## 4-layer stack of InSe in AbbA BccB CaaC AbbA stacking, planes listed from the bottom, A/B/C for anions, doped via symmetric top and back gates, Fermi-Dirac smearing of 300 K, atomic coordinates frozen
rev-vdW-DF2 with spin-orbit coupling results
remark: not checked against measurements
carrier fraction in layer 3 (counted from the bottom) at 1×10¹³ cm⁻² electron doping: 0.27
carrier fraction in layer 4 (counted from the bottom) at 1×10¹³ cm⁻² electron doping: 0.24
carrier fraction in layer 1 (counted from the bottom) at 3×10¹³ cm⁻² electron doping: 0.25
carrier fraction in layer 2 (counted from the bottom) at 3×10¹³ cm⁻² electron doping: 0.24
carrier fraction in layer 3 (counted from the bottom) at 3×10¹³ cm⁻² electron doping: 0.25
carrier fraction in layer 4 (counted from the bottom) at 3×10¹³ cm⁻² electron doping: 0.26

## 4-layer WSe<sub>2</sub> with AbA BcB AbA BcB stacking, planes listed from the bottom, A/B/C for anions, doped via symmetric top and back gates, Fermi-Dirac smearing of 300 K, atomic coordinates frozen
r2SCAN+rVV10 results
remark: not checked against measurements
carrier fraction in layer 3 (counted from the bottom) at 1×10¹³ cm⁻² electron doping: 0.36
carrier fraction in layer 4 (counted from the bottom) at 1×10¹³ cm⁻² electron doping: 0.16
carrier fraction in layer 1 (counted from the bottom) at 3×10¹³ cm⁻² electron doping: 0.27
carrier fraction in layer 2 (counted from the bottom) at 3×10¹³ cm⁻² electron doping: 0.22
carrier fraction in layer 3 (counted from the bottom) at 3×10¹³ cm⁻² electron doping: 0.28
carrier fraction in layer 4 (counted from the bottom) at 3×10¹³ cm⁻² electron doping: 0.22

## a 4-layer stack of H-MoTe2 in AbA BcB CaC AbA stacking, sites lettered from the bottom, anions in capitals, doped by two symmetric gates, carriers at 300 K, atoms held fixed
rev-vdW-DF2 with spin-orbit coupling results
remark: not checked against measurements
carrier fraction in layer 3 (counted from the bottom) at 1×10¹³ cm⁻² electron doping: 0.22
carrier fraction in layer 4 (counted from the bottom) at 1×10¹³ cm⁻² electron doping: 0.07
carrier fraction in layer 1 (counted from the bottom) at 3×10¹³ cm⁻² electron doping: 0.33
carrier fraction in layer 2 (counted from the bottom) at 3×10¹³ cm⁻² electron doping: 0.32
carrier fraction in layer 3 (counted from the bottom) at 3×10¹³ cm⁻² electron doping: 0.23
carrier fraction in layer 4 (counted from the bottom) at 3×10¹³ cm⁻² electron doping: 0.12

## a 4-layer stack of WS2 in AbA BcB AbA BcB stacking, sites lettered from the bottom, anions in capitals, doped by two symmetric gates, carriers at 300 K, atoms held fixed
DFT (LDA) results
remark: not checked against measurements
carrier fraction in layer 3 (counted from the bottom) at 1×10¹³ cm⁻² electron doping: 0.38
carrier fraction in layer 4 (counted from the bottom) at 1×10¹³ cm⁻² electron doping: 0.15
carrier fraction in layer 1 (counted from the bottom) at 3×10¹³ cm⁻² electron doping: 0.25
carrier fraction in layer 2 (counted from the bottom) at 3×10¹³ cm⁻² electron doping: 0.24
carrier fraction in layer 3 (counted from the bottom) at 3×10¹³ cm⁻² electron doping: 0.33
carrier fraction in layer 4 (counted from the bottom) at 3×10¹³ cm⁻² electron doping: 0.18